First-principles data

Within PET-OMAD-S (machine-learned potential), AgAl (P213) is found to have a C11 of 84.34 GPa, a C12 of 101.2 GPa and a C44 of 6.47 GPa.

SSb3Sc5 (P63/mcm) was studied in PET-OMAD-S (machine-learned potential) (remark: without LO-TO splitting), where its highest optical phonon frequency at Γ equals 391 1/cm.